Computed values

Compound, Symmetry, Method, States at the Fermi level [per eV per atom]
Zr2Ge, Pnma, r²SCAN, 0.69